First-principles data

With r2SCAN meta-GGA, we obtain for RuNi2Al3 (101) (P4/mmm) (11.2 Å film) a WF of 4.5 eV.
Calculations on SrCu3Ge2 (C2/m) with BEEF-vdW yield a theoretical E_gap of 0.0 eV.
With r2SCAN meta-GGA, we obtain for Zr8AlIn3 (Imm2) a mean nearest-neighbour (NN) distance of aluminum for a coordination number of 11 of 3.083 Å.
Calculations on Ca2Mg3Zn (P63/mmc) with MACE-MPA-0 (machine-learned potential) yield a B0 of 32 GPa.
With r2SCAN meta-GGA, we obtain for a neutral Au antisite on the Pd site (site 1 of 3) in Pd5AuAg2 (Pbam) (32-atom cell) an average outward relaxation of the first-neighbor shell around the defect of 0.015 Å and a largest displacement magnitude among host-lattice atoms of 0.020 Å.
With HSE12s, we obtain for Sr2SbAsO6 (C2/m) a theoretical E_gap of 1.9 eV.
With PBEsol+U, we obtain for a vanadium substitutional on Si in eulytite (Bi4Si3O12) (1 in 6) a net spin magnetisation per cell of 0.998 μB and a largest single-site spin moment (m_max) of 0.970 μB.
With DFT (PBEsol), we obtain for MgSc3Ir2 (110) (P4/mmm) (6.6 Å film) a theoretical E_gap of 0.0 eV.
With r2SCAN meta-GGA, we obtain for a neutral Ge antisite on the vanadium site (site 1 of 4) in V6WGe (Amm2) (32-atom cell) an average outward relaxation of the first-neighbor shell around the defect of 0.024 Å and a largest displacement magnitude among host-lattice atoms of 0.176 Å.
With DFT (PBEsol), we obtain for Ba6Mg6As5PH6 (P31m) a volume per atom of 21 Å³/atom.
Calculations on a neutral Al vacancy in Sc3InAl2N6 (C2/m) (36-atom cell, from the pure elements) with PET-OMat-S (machine-learned potential) yield an E_form of 7.1 eV.
With DFT (PBEsol), we obtain for the neutral Se self-interstitial in Sb2SeTe2 (Pnma) (40-atom cell) a largest displacement magnitude among host-lattice atoms of 1.441 Å.